Calculations on In4NP3 (R3m) with GGA-PBEsol (remark: without LO-TO splitting) yield a top optical phonon of 492 cm⁻¹.
With DFT-LDA, we obtain for AuSnSb (F-43m) (remark: without LO-TO splitting) a top optical phonon of 103 cm⁻¹.
With HSE06+D3, we obtain for AlBr2I (P-1) (at 2 GPa) (remark: without LO-TO splitting) a top optical phonon of 458 cm⁻¹.
With GGA-PBEsol, we obtain for NiAl7 (C2/m) (remark: without LO-TO splitting) a top optical phonon of 391 cm⁻¹.
With r²SCAN, we obtain for LaSc3O6 (R3) (remark: without LO-TO splitting) a top optical phonon of 667 cm⁻¹.
With SevenNet-l3i5+D3(BJ) (machine-learned potential), we obtain for K2Na2PbO4 (C2/m) (remark: without LO-TO splitting) a top optical phonon of 478 cm⁻¹.
Calculations on AgPbSeF (P4/nmm) (-1.5% biaxial strain in the (001) plane, other dimensions held) with GGA-PBEsol (remark: without LO-TO splitting) yield a top optical phonon of 258 cm⁻¹.
With MACE-MPA-0 (machine-learned potential), we obtain for C11b Ti2Pd (remark: without LO-TO splitting) a top optical phonon of 322 cm⁻¹.
Calculations on CaGa2Se4 (P-42m) with PBEsol+D3(BJ) (remark: without LO-TO splitting) yield a top optical phonon of 290 cm⁻¹.
Calculations on NbIr5 (Cmmm) with r²SCAN (remark: without LO-TO splitting) yield a top optical phonon of 232 cm⁻¹.
With SevenNet-l3i5 (machine-learned potential), we obtain for Sn4GeSe5 (I4) (remark: without LO-TO splitting) a top optical phonon of 131 cm⁻¹.
With HSE, we obtain for CdCu (P4/mmm) (remark: without LO-TO splitting) a top optical phonon of 159 cm⁻¹.